Calculated properties

amorphous InGaZnO4 of low density (5.53 g/cm³), O atom (neighbours Ga at 1.90 Å (which has 4 O), Ga at 1.95 Å (4 O), Zn at 2.09 Å (4 O), In at 2.31 Å (4 O); 2.86 Å from the defect) at an O vacancy (charge +2; the missing O was bonded to 1 In and 2 Ga; nearest metals In at 2.1 Å, Ga at 2.6 Å, Ga at 2.6 Å, In at 3.3 Å and Zn at 3.4 Å) by r2SCAN (remark: such values missed their lab check; a learned potential made the glass; the sign means little, as η is near 1) → ¹⁷O NMR quadrupolar coupling parameter C_Q -2.25 MHz, electric field gradient asymmetry parameter 0.93